Simulation summary

Cs2I6PbSn (Pmc2_1), (001) biaxial strain, ε = +0.75% by DFT (PBE) -> CBM effective mass 0.51 mₑ
GeO6Si2 (C222), uniaxial strain ε = +1% along [001] by DFT-LDA -> CBM effective mass 0.54 mₑ
Ga3Sc2AlPN5 (P3), +4.5% biaxial strain in the (11-20) plane by DFT (PBEsol) -> CBM effective mass 0.29 mₑ
ScAlGaN3 (Cm) by DFT-LDA -> CBM effective mass 0.29 mₑ
KLaO6SnTi (F-43m) by DFT (PBEsol) -> CBM effective mass 2.84 mₑ
ZnSiN2 (P3m1) by DFT-LDA -> CBM effective mass 0.25 mₑ
Y6ScInN8 (C2/m) by DFT-LDA -> CBM effective mass 0.26 mₑ
B3 OZn by r2SCAN meta-GGA -> CBM effective mass 0.18 mₑ [measured: OZn (wurtzite, P63mc): electron mass = 0.27 m_e]